Relaxed structures from a DFT study of the reaction O-H* + O-InMe2* → (O)2InMe* + CH4 (later ligand exchange; following O-H* + InMe3 → O-InMe2* + CH4; the grafted In is bonded to two O of the surface) on hydroxylated monoclinic HfO2(001), with 7.6 bridging OH per nm²

They can include metastable forms, forms that only their symmetry keeps from distorting, and reference structures, such as a clean host or a free molecule. Many lattices were held, and may come from another functional. Learned potentials proposed many of the starting structures, and made any amorphous part.

A slab (2 C, 21 H, 32 Hf, 1 In and 72 O atoms), relaxed in r2SCAN+rVV10 with the first 36 atoms held:
128
Lattice="10.179 0 0 0 10.3684 0 0 0 27.5" pbc="T T F"
H 3.292 1.962 6
H 8.381 1.962 6.001
H 3.289 7.146 6
H 8.379 7.145 6
O 3.831 1.323 6.473
O 8.92 1.323 6.473
O 3.829 6.508 6.472
O 8.919 6.507 6.472
H 0.565 0.193 6.641
H 5.654 0.192 6.641
H 0.564 5.377 6.64
H 5.653 5.374 6.643
O 4.339 3.886 6.775
O 9.429 3.885 6.775
O 4.34 9.069 6.774
O 9.429 9.069 6.774
O 1.188 0.791 7.1
O 6.277 0.791 7.099
O 1.187 5.975 7.099
O 6.276 5.973 7.1
Hf 2.993 4.966 7.691
Hf 8.083 4.966 7.691
Hf 2.994 10.15 7.691
Hf 8.083 10.15 7.691
Hf 5.069 2.405 7.925
Hf 10.159 2.406 7.924
Hf 5.069 7.59 7.924
Hf 10.158 7.59 7.924
O 1.733 3.438 8.218
O 6.823 3.437 8.218
O 1.733 8.621 8.218
O 6.823 8.621 8.218
O 3.591 1.225 9.029
O 8.681 1.225 9.029
O 3.591 6.409 9.028
O 8.681 6.409 9.028
O 4.033 3.888 9.309
O 9.122 3.887 9.309
O 4.032 9.072 9.307
O 9.124 9.07 9.304
O 0.816 1.64 9.823
O 5.9 1.651 9.832
O 0.816 6.822 9.824
O 5.9 6.832 9.835
Hf 2.463 2.771 10.196
Hf 7.551 2.775 10.199
Hf 2.462 7.955 10.195
Hf 7.554 7.957 10.196
Hf 9.787 0.217 10.648
Hf 4.696 0.219 10.65
Hf 4.7 5.4 10.656
Hf 9.784 5.402 10.651
O 6.39 4.266 10.942
O 1.293 9.437 10.944
O 6.391 9.453 10.93
O 1.291 4.252 10.95
O 3.127 1.329 11.59
O 8.217 1.327 11.594
O 3.127 6.514 11.602
O 8.218 6.51 11.591
O 3.617 3.839 11.871
O 8.706 3.84 11.874
O 3.618 9.028 11.864
O 8.711 9.02 11.861
O 0.366 0.913 12.511
O 5.443 0.898 12.53
O 0.369 6.099 12.514
O 5.441 6.077 12.537
Hf 2.049 4.951 12.809
Hf 7.149 4.951 12.822
Hf 2.055 10.139 12.81
Hf 7.141 10.13 12.803
Hf 4.279 2.397 13.269
Hf 9.364 2.388 13.266
Hf 4.278 7.59 13.26
Hf 9.373 7.579 13.263
O 0.834 3.533 13.634
O 5.953 3.501 13.615
O 0.856 8.701 13.639
O 5.955 8.673 13.592
O 2.714 1.271 14.152
O 7.782 1.278 14.161
O 2.694 6.469 14.186
O 7.825 6.462 14.156
O 3.157 3.944 14.425
O 8.265 3.942 14.448
O 3.167 9.129 14.43
O 8.258 9.127 14.412
O 10.084 1.712 15.214
O 4.985 6.952 15.236
O 4.987 1.778 15.274
O 10.114 6.922 15.257
Hf 6.766 2.766 15.536
Hf 6.774 7.925 15.509
Hf 1.671 7.964 15.522
Hf 1.597 2.828 15.551
Hf 3.784 5.389 15.738
Hf 8.821 0.202 15.77
Hf 3.714 0.252 15.776
Hf 8.883 5.357 15.822
O 5.58 4.429 16.282
O 0.481 9.592 16.314
O 5.543 9.573 16.288
O 0.426 4.299 16.398
H 6.222 5.095 16.649
O 2.364 1.339 16.706
O 7.491 1.293 16.709
O 7.403 6.406 16.656
H 1.094 10.226 16.748
O 2.465 6.481 16.778
H 6.164 10.168 16.757
O 7.992 8.997 16.947
O 7.968 3.837 17.022
O 2.958 3.885 16.987
O 2.896 9.05 16.981
H 8.515 3.155 17.423
H 3.495 8.42 17.393
H 3.47 3.217 17.454
H 8.484 8.408 17.533
H 0.041 7.817 18.121
In 1.223 5.309 18.188
H 8.882 6.639 18.361
C 9.922 6.88 18.6
H 1.917 3.084 19.583
H 9.976 7.026 19.683
C 2.037 4.146 19.81
H 3.104 4.358 19.912
H 1.541 4.37 20.756

A slab (2 C, 21 H, 32 Hf, 1 In and 72 O atoms), relaxed in r2SCAN+rVV10 with the first 36 atoms held:
128
Lattice="10.179 0 0 0 10.3684 0 0 0 27.5" pbc="T T F"
H 3.292 1.962 6
H 8.381 1.962 6.001
H 3.289 7.146 6
H 8.379 7.145 6
O 3.831 1.323 6.473
O 8.92 1.323 6.473
O 3.829 6.508 6.472
O 8.919 6.507 6.472
H 0.565 0.193 6.641
H 5.654 0.192 6.641
H 0.564 5.377 6.64
H 5.653 5.374 6.643
O 4.339 3.886 6.775
O 9.429 3.885 6.775
O 4.34 9.069 6.774
O 9.429 9.069 6.774
O 1.188 0.791 7.1
O 6.277 0.791 7.099
O 1.187 5.975 7.099
O 6.276 5.973 7.1
Hf 2.993 4.966 7.691
Hf 8.083 4.966 7.691
Hf 2.994 10.15 7.691
Hf 8.083 10.15 7.691
Hf 5.069 2.405 7.925
Hf 10.159 2.406 7.924
Hf 5.069 7.59 7.924
Hf 10.158 7.59 7.924
O 1.733 3.438 8.218
O 6.823 3.437 8.218
O 1.733 8.621 8.218
O 6.823 8.621 8.218
O 3.591 1.225 9.029
O 8.681 1.225 9.029
O 3.591 6.409 9.028
O 8.681 6.409 9.028
O 4.033 3.888 9.309
O 9.123 3.887 9.309
O 4.032 9.072 9.307
O 9.124 9.07 9.304
O 0.816 1.641 9.824
O 5.9 1.65 9.833
O 0.816 6.822 9.824
O 5.899 6.833 9.836
Hf 2.463 2.771 10.196
Hf 7.551 2.775 10.199
Hf 2.462 7.955 10.194
Hf 7.554 7.956 10.195
Hf 9.787 0.216 10.648
Hf 4.696 0.219 10.65
Hf 4.7 5.4 10.656
Hf 9.784 5.402 10.65
O 1.291 4.253 10.949
O 6.389 4.266 10.942
O 1.292 9.437 10.943
O 6.39 9.452 10.931
O 3.128 1.329 11.59
O 8.217 1.326 11.594
O 3.127 6.514 11.602
O 8.218 6.51 11.592
O 3.616 3.838 11.87
O 8.707 3.84 11.873
O 3.618 9.027 11.864
O 8.712 9.02 11.862
O 0.365 0.911 12.512
O 5.442 0.895 12.53
O 0.369 6.099 12.514
O 5.441 6.076 12.538
Hf 2.049 4.95 12.808
Hf 7.149 4.95 12.822
Hf 2.055 10.138 12.81
Hf 7.141 10.129 12.803
Hf 4.279 2.396 13.268
Hf 9.363 2.387 13.265
Hf 4.278 7.59 13.259
Hf 9.373 7.578 13.264
O 0.834 3.531 13.632
O 5.953 3.5 13.613
O 0.857 8.7 13.638
O 5.955 8.672 13.592
O 2.714 1.27 14.151
O 7.782 1.276 14.161
O 2.694 6.469 14.186
O 7.824 6.461 14.156
O 3.157 3.944 14.424
O 8.265 3.941 14.446
O 3.167 9.129 14.429
O 8.257 9.126 14.412
O 10.083 1.713 15.213
O 4.983 6.954 15.238
O 4.985 1.779 15.274
O 10.113 6.923 15.256
Hf 1.596 2.828 15.55
Hf 6.766 2.766 15.535
Hf 6.772 7.925 15.509
Hf 1.672 7.962 15.521
Hf 3.784 5.388 15.737
Hf 8.821 0.201 15.77
Hf 3.713 0.252 15.775
Hf 8.881 5.358 15.82
O 5.581 4.43 16.28
O 0.483 9.593 16.31
O 5.542 9.576 16.286
O 0.425 4.298 16.394
H 6.223 5.098 16.644
O 2.362 1.339 16.705
O 7.491 1.293 16.708
O 7.403 6.406 16.656
H 1.095 10.228 16.742
H 6.163 10.174 16.75
O 2.464 6.479 16.778
O 7.991 8.997 16.946
O 7.968 3.838 17.021
O 2.958 3.886 16.989
O 2.896 9.048 16.98
H 8.521 3.155 17.414
H 3.498 8.418 17.387
H 3.472 3.217 17.451
H 8.475 8.41 17.54
H 0.031 7.807 18.076
In 1.22 5.302 18.189
H 8.885 6.629 18.377
C 9.927 6.884 18.59
H 1.882 3.053 19.56
H 10.002 7.064 19.666
C 1.993 4.11 19.812
H 3.055 4.32 19.953
H 1.464 4.319 20.743

A slab (2 C, 21 H, 32 Hf, 1 In and 72 O atoms), relaxed in r2SCAN+rVV10 with the first 36 atoms held:
128
Lattice="10.179 0 0 0 10.3684 0 0 0 27.5" pbc="T T F"
H 3.292 1.962 6
H 8.381 1.962 6.001
H 3.289 7.146 6
H 8.379 7.145 6
O 3.831 1.323 6.473
O 8.92 1.323 6.473
O 3.829 6.508 6.472
O 8.919 6.507 6.472
H 0.565 0.193 6.641
H 5.654 0.192 6.641
H 0.564 5.377 6.64
H 5.653 5.374 6.643
O 4.339 3.886 6.775
O 9.429 3.885 6.775
O 4.34 9.069 6.774
O 9.429 9.069 6.774
O 1.188 0.791 7.1
O 6.277 0.791 7.099
O 1.187 5.975 7.099
O 6.276 5.973 7.1
Hf 2.993 4.966 7.691
Hf 8.083 4.966 7.691
Hf 2.994 10.15 7.691
Hf 8.083 10.15 7.691
Hf 5.069 2.405 7.925
Hf 10.159 2.406 7.924
Hf 5.069 7.59 7.924
Hf 10.158 7.59 7.924
O 1.733 3.438 8.218
O 6.823 3.437 8.218
O 1.733 8.621 8.218
O 6.823 8.621 8.218
O 3.591 1.225 9.029
O 8.681 1.225 9.029
O 3.591 6.409 9.028
O 8.681 6.409 9.028
O 4.033 3.89 9.305
O 9.124 3.888 9.307
O 4.032 9.07 9.307
O 9.124 9.071 9.306
O 0.815 1.641 9.823
O 5.899 1.651 9.835
O 0.815 6.823 9.827
O 5.897 6.837 9.838
Hf 2.463 2.773 10.192
Hf 7.554 2.774 10.199
Hf 2.461 7.955 10.198
Hf 7.555 7.955 10.196
Hf 4.7 0.212 10.648
Hf 9.787 0.219 10.649
Hf 4.696 5.402 10.655
Hf 9.782 5.402 10.653
O 1.287 4.253 10.949
O 6.392 4.275 10.929
O 1.294 9.438 10.945
O 6.396 9.45 10.93
O 3.13 1.325 11.586
O 8.218 1.325 11.593
O 3.123 6.514 11.605
O 8.215 6.511 11.596
O 3.612 3.836 11.851
O 8.71 3.84 11.866
O 3.619 9.021 11.869
O 8.716 9.018 11.869
O 0.37 0.918 12.51
O 5.441 0.879 12.527
O 0.363 6.103 12.522
O 5.43 6.069 12.547
Hf 7.142 4.946 12.81
Hf 2.052 4.956 12.803
Hf 2.057 10.142 12.807
Hf 7.145 10.129 12.806
Hf 4.278 2.39 13.245
Hf 9.377 2.395 13.273
Hf 4.28 7.588 13.28
Hf 9.365 7.581 13.273
O 0.842 3.549 13.647
O 5.96 3.475 13.575
O 0.85 8.705 13.638
O 5.959 8.67 13.599
O 2.705 1.288 14.148
O 7.791 1.276 14.154
O 2.689 6.463 14.2
O 7.805 6.461 14.162
O 3.193 3.938 14.391
O 8.249 3.933 14.422
O 3.164 9.145 14.428
O 8.257 9.127 14.428
O 10.081 1.736 15.224
O 4.975 1.779 15.25
O 10.105 6.931 15.286
O 4.968 6.984 15.276
Hf 6.752 2.753 15.51
Hf 6.758 7.947 15.53
Hf 1.663 7.992 15.52
Hf 1.654 2.822 15.551
Hf 3.765 5.35 15.742
Hf 8.826 0.218 15.775
Hf 3.713 0.259 15.779
Hf 8.839 5.358 15.784
O 5.599 4.459 16.203
O 0.478 9.593 16.33
O 5.555 9.599 16.296
O 0.332 4.297 16.4
H 6.215 5.093 16.641
O 2.3 1.282 16.681
O 7.459 1.28 16.693
O 7.476 6.467 16.704
H 6.177 10.225 16.727
H 1.102 10.264 16.704
O 2.435 6.54 16.794
O 2.876 3.93 16.934
O 7.917 3.84 16.999
O 7.998 9.029 16.984
O 2.921 9.058 16.982
H 3.533 8.407 17.336
H 8.51 3.182 17.375
H 8.535 8.358 17.416
In 1.491 5.049 17.985
H 0.044 1.983 18.158
H 9.736 0.578 19.129
C 9.806 1.667 19.118
H 8.811 2.088 19.263
H 0.299 1.991 19.913
C 0.825 5.386 19.972
H 9.995 4.987 20.078
H 0.824 6.455 20.178
H 1.494 4.881 20.668

A slab (1 C, 17 H, 32 Hf, 1 In and 72 O atoms), relaxed in r2SCAN+rVV10 with the first 36 atoms held:
123
Lattice="10.179 0 0 0 10.3684 0 0 0 27.5" pbc="T T F"
H 3.292 1.962 6
H 8.381 1.962 6.001
H 3.289 7.146 6
H 8.379 7.145 6
O 3.831 1.323 6.473
O 8.92 1.323 6.473
O 3.829 6.508 6.472
O 8.919 6.507 6.472
H 0.565 0.193 6.641
H 5.654 0.192 6.641
H 0.564 5.377 6.64
H 5.653 5.374 6.643
O 4.339 3.886 6.775
O 9.429 3.885 6.775
O 4.34 9.069 6.774
O 9.429 9.069 6.774
O 1.188 0.791 7.1
O 6.277 0.791 7.099
O 1.187 5.975 7.099
O 6.276 5.973 7.1
Hf 2.993 4.966 7.691
Hf 8.083 4.966 7.691
Hf 2.994 10.15 7.691
Hf 8.083 10.15 7.691
Hf 5.069 2.405 7.925
Hf 10.159 2.406 7.924
Hf 5.069 7.59 7.924
Hf 10.158 7.59 7.924
O 1.733 3.438 8.218
O 6.823 3.437 8.218
O 1.733 8.621 8.218
O 6.823 8.621 8.218
O 3.591 1.225 9.029
O 8.681 1.225 9.029
O 3.591 6.409 9.028
O 8.681 6.409 9.028
O 4.033 3.89 9.305
O 9.124 3.888 9.307
O 4.032 9.07 9.307
O 9.124 9.071 9.305
O 0.816 1.641 9.823
O 5.899 1.652 9.836
O 0.815 6.823 9.826
O 5.897 6.836 9.838
Hf 2.463 2.773 10.192
Hf 7.554 2.774 10.199
Hf 2.461 7.955 10.197
Hf 7.555 7.955 10.195
Hf 4.7 0.212 10.648
Hf 9.787 0.219 10.649
Hf 4.695 5.401 10.655
Hf 9.782 5.402 10.654
O 6.392 4.274 10.93
O 1.294 9.439 10.944
O 6.395 9.45 10.929
O 1.287 4.252 10.951
O 3.129 1.325 11.587
O 8.218 1.325 11.593
O 3.122 6.513 11.605
O 8.215 6.511 11.596
O 3.612 3.836 11.853
O 8.71 3.84 11.867
O 3.619 9.021 11.868
O 8.715 9.018 11.866
O 0.371 0.918 12.51
O 5.441 0.879 12.528
O 0.363 6.102 12.522
O 5.43 6.069 12.547
Hf 7.141 4.945 12.81
Hf 2.051 4.955 12.805
Hf 2.057 10.143 12.806
Hf 7.144 10.128 12.804
Hf 4.278 2.39 13.248
Hf 9.377 2.395 13.273
Hf 4.279 7.588 13.279
Hf 9.365 7.58 13.271
O 5.958 3.476 13.577
O 0.849 8.706 13.636
O 5.958 8.669 13.598
O 0.839 3.551 13.651
O 2.706 1.287 14.15
O 7.789 1.274 14.154
O 2.689 6.463 14.2
O 7.805 6.459 14.162
O 3.191 3.936 14.395
O 8.248 3.931 14.424
O 3.163 9.145 14.427
O 8.256 9.124 14.423
O 10.083 1.734 15.221
O 4.978 1.778 15.253
O 10.106 6.931 15.283
O 4.968 6.983 15.275
Hf 6.754 2.754 15.513
Hf 6.758 7.945 15.528
Hf 1.663 7.994 15.517
Hf 1.65 2.823 15.557
Hf 3.765 5.35 15.742
Hf 8.828 0.216 15.769
Hf 3.712 0.261 15.78
Hf 8.839 5.359 15.784
O 5.6 4.458 16.204
O 0.476 9.593 16.331
O 5.555 9.597 16.294
O 0.33 4.297 16.404
H 6.215 5.088 16.649
O 2.299 1.283 16.683
O 7.481 1.292 16.699
O 7.48 6.469 16.705
H 6.175 10.21 16.743
H 1.101 10.265 16.704
O 2.439 6.546 16.792
O 2.874 3.937 16.939
O 7.915 3.845 17.003
O 7.995 9.03 16.978
O 2.919 9.062 16.981
H 3.53 8.409 17.335
H 8.497 3.176 17.378
H 8.53 8.366 17.422
In 1.491 5.064 17.984
H 9.875 5.429 19.948
C 0.786 5.424 19.955
H 1.158 6.388 20.299
H 1.142 4.636 20.618

A slab (1 C, 17 H, 32 Hf, 1 In and 72 O atoms), relaxed in r2SCAN+rVV10 with the first 36 atoms held:
123
Lattice="10.179 0 0 0 10.3684 0 0 0 27.5" pbc="T T F"
H 3.292 1.962 6
H 8.381 1.962 6.001
H 3.289 7.146 6
H 8.379 7.145 6
O 3.831 1.323 6.473
O 8.92 1.323 6.473
O 3.829 6.508 6.472
O 8.919 6.507 6.472
H 0.565 0.193 6.641
H 5.654 0.192 6.641
H 0.564 5.377 6.64
H 5.653 5.374 6.643
O 4.339 3.886 6.775
O 9.429 3.885 6.775
O 4.34 9.069 6.774
O 9.429 9.069 6.774
O 1.188 0.791 7.1
O 6.277 0.791 7.099
O 1.187 5.975 7.099
O 6.276 5.973 7.1
Hf 2.993 4.966 7.691
Hf 8.083 4.966 7.691
Hf 2.994 10.15 7.691
Hf 8.083 10.15 7.691
Hf 5.069 2.405 7.925
Hf 10.159 2.406 7.924
Hf 5.069 7.59 7.924
Hf 10.158 7.59 7.924
O 1.733 3.438 8.218
O 6.823 3.437 8.218
O 1.733 8.621 8.218
O 6.823 8.621 8.218
O 3.591 1.225 9.029
O 8.681 1.225 9.029
O 3.591 6.409 9.028
O 8.681 6.409 9.028
O 4.029 3.889 9.322
O 9.127 3.887 9.301
O 4.033 9.071 9.309
O 9.123 9.068 9.305
O 0.815 1.646 9.824
O 5.901 1.649 9.829
O 0.814 6.831 9.82
O 5.897 6.835 9.837
Hf 2.459 2.775 10.204
Hf 7.55 2.779 10.189
Hf 2.462 7.957 10.194
Hf 7.554 7.955 10.198
Hf 9.79 0.212 10.643
Hf 9.794 5.4 10.645
Hf 4.699 0.22 10.65
Hf 4.692 5.41 10.662
O 1.313 4.274 10.936
O 6.385 4.277 10.927
O 1.304 9.446 10.935
O 6.388 9.447 10.934
O 3.132 1.336 11.605
O 8.218 1.326 11.582
O 3.122 6.524 11.603
O 8.225 6.511 11.595
O 8.702 3.841 11.844
O 3.618 3.852 11.917
O 3.622 9.029 11.876
O 8.711 9.019 11.869
O 0.372 0.909 12.497
O 5.444 0.892 12.521
O 0.377 6.094 12.504
O 5.439 6.092 12.545
Hf 7.136 4.947 12.804
Hf 2.065 4.97 12.829
Hf 2.061 10.14 12.81
Hf 7.137 10.116 12.813
Hf 9.343 2.374 13.215
Hf 4.291 2.385 13.284
Hf 4.267 7.604 13.282
Hf 9.374 7.561 13.264
O 0.842 3.526 13.576
O 5.962 3.482 13.573
O 0.86 8.693 13.6
O 5.956 8.673 13.619
O 7.803 1.253 14.139
O 2.677 1.28 14.186
O 2.755 6.435 14.185
O 7.806 6.44 14.163
O 8.278 3.914 14.405
O 8.262 9.091 14.432
O 3.16 9.166 14.456
O 3.164 3.923 14.559
O 5.046 1.726 15.208
O 10.088 1.707 15.156
O 10.146 6.862 15.219
O 4.998 6.978 15.297
Hf 6.812 2.714 15.497
Hf 1.543 2.786 15.46
Hf 6.783 7.951 15.54
Hf 1.581 8.139 15.56
Hf 8.899 0.138 15.791
Hf 3.705 0.317 15.827
Hf 3.795 5.449 15.775
Hf 8.869 5.358 15.759
O 5.608 4.4 16.176
O 0.401 9.519 16.258
O 5.537 9.606 16.288
O 0.482 4.306 16.391
O 7.553 1.3 16.704
H 6.195 4.934 16.747
O 7.559 6.481 16.7
H 6.168 10.203 16.741
O 2.618 1.711 16.757
O 2.43 6.61 16.782
O 7.986 3.849 16.99
O 7.937 9.033 17.021
O 2.905 9.183 17.047
H 8.482 3.139 17.412
H 8.49 8.363 17.435
H 3.538 8.542 17.386
H 3.284 3.281 17.507
O 3.18 4.256 17.47
In 1.412 5.27 18.015
H 9.48 5.709 19.596
C 0.368 5.678 19.818
H 0.694 6.639 20.212
H 0.567 4.892 20.546

A slab (1 C, 17 H, 32 Hf, 1 In and 72 O atoms), relaxed in r2SCAN+rVV10 with the first 36 atoms held:
123
Lattice="10.179 0 0 0 10.3684 0 0 0 27.5" pbc="T T F"
H 3.292 1.962 6
H 8.381 1.962 6.001
H 3.289 7.146 6
H 8.379 7.145 6
O 3.831 1.323 6.473
O 8.92 1.323 6.473
O 3.829 6.508 6.472
O 8.919 6.507 6.472
H 0.565 0.193 6.641
H 5.654 0.192 6.641
H 0.564 5.377 6.64
H 5.653 5.374 6.643
O 4.339 3.886 6.775
O 9.429 3.885 6.775
O 4.34 9.069 6.774
O 9.429 9.069 6.774
O 1.188 0.791 7.1
O 6.277 0.791 7.099
O 1.187 5.975 7.099
O 6.276 5.973 7.1
Hf 2.993 4.966 7.691
Hf 8.083 4.966 7.691
Hf 2.994 10.15 7.691
Hf 8.083 10.15 7.691
Hf 5.069 2.405 7.925
Hf 10.159 2.406 7.924
Hf 5.069 7.59 7.924
Hf 10.158 7.59 7.924
O 1.733 3.438 8.218
O 6.823 3.437 8.218
O 1.733 8.621 8.218
O 6.823 8.621 8.218
O 3.591 1.225 9.029
O 8.681 1.225 9.029
O 3.591 6.409 9.028
O 8.681 6.409 9.028
O 4.03 3.888 9.315
O 9.125 3.888 9.308
O 4.033 9.068 9.304
O 9.122 9.07 9.308
O 0.815 1.644 9.826
O 5.903 1.647 9.822
O 0.816 6.825 9.824
O 5.9 6.83 9.833
Hf 2.459 2.776 10.202
Hf 7.55 2.777 10.193
Hf 2.463 7.955 10.195
Hf 7.554 7.954 10.196
Hf 4.702 0.217 10.643
Hf 9.785 0.22 10.648
Hf 4.694 5.403 10.657
Hf 9.79 5.403 10.654
O 6.387 4.268 10.934
O 1.292 9.44 10.941
O 6.392 9.444 10.93
O 1.296 4.26 10.955
O 3.128 1.327 11.593
O 8.218 1.333 11.584
O 3.126 6.516 11.6
O 8.222 6.514 11.601
O 3.61 3.846 11.89
O 8.707 3.843 11.867
O 3.62 9.028 11.862
O 8.714 9.021 11.877
O 0.362 0.915 12.512
O 5.454 0.902 12.499
O 0.372 6.102 12.519
O 5.449 6.091 12.531
Hf 7.142 4.946 12.813
Hf 2.058 4.962 12.829
Hf 2.05 10.14 12.8
Hf 7.145 10.128 12.811
Hf 4.281 2.375 13.265
Hf 9.345 2.39 13.256
Hf 4.295 7.598 13.261
Hf 9.364 7.573 13.274
O 0.833 3.535 13.629
O 5.933 3.506 13.583
O 0.858 8.693 13.629
O 5.955 8.703 13.62
O 7.813 1.243 14.139
O 2.674 1.278 14.161
O 2.738 6.471 14.185
O 7.803 6.452 14.174
O 8.236 3.925 14.429
O 3.173 9.141 14.42
O 3.157 3.929 14.485
O 8.27 9.101 14.455
O 5.013 1.688 15.183
O 10.096 1.731 15.225
O 10.162 6.879 15.249
O 5.021 6.968 15.249
Hf 1.596 2.812 15.517
Hf 1.693 7.955 15.476
Hf 6.691 2.861 15.559
Hf 6.787 7.969 15.558
Hf 3.714 0.259 15.769
Hf 8.792 0.252 15.778
Hf 3.927 5.345 15.762
Hf 8.829 5.376 15.793
O 5.484 4.287 16.235
O 0.456 9.548 16.297
O 5.518 9.574 16.343
O 0.42 4.325 16.387
O 2.451 1.435 16.729
O 7.478 1.362 16.7
O 7.648 6.61 16.735
O 2.501 6.496 16.79
H 6.135 10.183 16.798
H 1.046 10.08 16.86
O 7.986 3.903 17.035
O 2.864 9.064 16.978
O 7.963 9.131 17.035
O 2.921 3.958 17.188
H 8.544 3.182 17.348
H 3.475 8.442 17.385
H 8.494 8.418 17.405
H 3.382 3.188 17.544
In 1.392 5.219 17.993
H 9.796 5.26 20
C 0.671 5.537 19.964
H 0.786 6.591 20.217
H 1.24 4.927 20.664

A slab (1 C, 17 H, 32 Hf, 1 In and 72 O atoms), relaxed in r2SCAN+rVV10 with the first 36 atoms held:
123
Lattice="10.179 0 0 0 10.3684 0 0 0 27.5" pbc="T T F"
H 3.292 1.962 6
H 8.381 1.962 6.001
H 3.289 7.146 6
H 8.379 7.145 6
O 3.831 1.323 6.473
O 8.92 1.324 6.473
O 3.829 6.508 6.472
O 8.919 6.507 6.472
H 0.565 0.193 6.641
H 5.654 0.192 6.641
H 0.564 5.377 6.64
H 5.653 5.374 6.643
O 4.339 3.886 6.775
O 9.429 3.885 6.775
O 4.34 9.07 6.774
O 9.429 9.07 6.774
O 1.188 0.791 7.1
O 6.277 0.791 7.099
O 1.187 5.975 7.099
O 6.276 5.973 7.1
Hf 2.993 4.966 7.691
Hf 8.083 4.966 7.691
Hf 2.994 10.15 7.691
Hf 8.083 10.15 7.691
Hf 5.069 2.406 7.925
Hf 10.158 2.406 7.924
Hf 5.069 7.59 7.924
Hf 10.158 7.59 7.924
O 1.733 3.438 8.218
O 6.823 3.437 8.218
O 1.733 8.621 8.218
O 6.823 8.621 8.218
O 3.591 1.225 9.029
O 8.681 1.225 9.029
O 3.592 6.409 9.028
O 8.681 6.409 9.028
O 4.033 3.89 9.305
O 9.124 3.888 9.307
O 4.032 9.07 9.307
O 9.124 9.071 9.305
O 0.816 1.641 9.823
O 5.899 1.652 9.835
O 0.815 6.823 9.827
O 5.897 6.836 9.838
Hf 2.463 2.773 10.193
Hf 7.554 2.773 10.199
Hf 2.462 7.955 10.198
Hf 7.555 7.955 10.195
Hf 4.7 0.213 10.648
Hf 9.787 0.219 10.649
Hf 4.696 5.401 10.655
Hf 9.782 5.402 10.654
O 6.392 4.274 10.93
O 1.294 9.439 10.944
O 6.396 9.45 10.929
O 1.287 4.252 10.951
O 3.129 1.325 11.587
O 8.218 1.324 11.593
O 3.123 6.513 11.605
O 8.215 6.511 11.596
O 3.613 3.836 11.853
O 8.71 3.839 11.867
O 3.619 9.021 11.868
O 8.715 9.017 11.866
O 0.371 0.918 12.509
O 5.441 0.879 12.527
O 0.364 6.102 12.522
O 5.431 6.069 12.547
Hf 7.142 4.945 12.811
Hf 2.052 4.955 12.805
Hf 2.058 10.143 12.806
Hf 7.144 10.128 12.804
Hf 4.279 2.39 13.248
Hf 9.377 2.394 13.273
Hf 4.279 7.588 13.279
Hf 9.365 7.58 13.271
O 5.959 3.476 13.578
O 0.85 8.706 13.637
O 5.958 8.669 13.598
O 0.84 3.55 13.651
O 2.707 1.287 14.15
O 7.789 1.274 14.154
O 2.69 6.462 14.199
O 7.805 6.459 14.162
O 3.192 3.935 14.396
O 8.249 3.931 14.424
O 3.164 9.145 14.427
O 8.257 9.124 14.423
O 10.084 1.733 15.22
O 4.979 1.778 15.254
O 10.106 6.931 15.285
O 4.969 6.983 15.275
Hf 6.755 2.753 15.513
Hf 6.759 7.945 15.528
Hf 1.664 7.994 15.518
Hf 1.65 2.823 15.557
Hf 3.766 5.35 15.743
Hf 8.829 0.215 15.768
Hf 3.713 0.261 15.78
Hf 8.84 5.359 15.785
O 5.601 4.458 16.204
O 0.479 9.595 16.331
O 5.557 9.598 16.293
O 0.331 4.295 16.404
H 6.216 5.091 16.644
O 2.299 1.282 16.683
O 7.483 1.291 16.7
O 7.479 6.468 16.705
H 6.177 10.213 16.74
H 1.104 10.268 16.701
O 2.44 6.546 16.792
O 2.875 3.937 16.94
O 7.916 3.845 17.004
O 7.998 9.028 16.978
O 2.921 9.061 16.981
H 3.531 8.408 17.336
H 8.499 3.176 17.378
H 8.531 8.364 17.422
In 1.492 5.062 17.984
C 0.776 5.445 19.947
H 9.868 5.362 19.946
H 1.068 6.452 20.243
H 1.197 4.72 20.643
